{"compound": "ZrScPd4Zn6", "space_group": "I4mm", "method": "DFT (PBEsol)", "calculated band gap [eV]": 0.00}
{"compound": "AlAs", "space_group": "P4_2/mnm", "observed": "AlAs (F-43m): band gap 2.17 eV (298 K)", "method": "DFT-LDA", "calculated band gap [eV]": 1.29}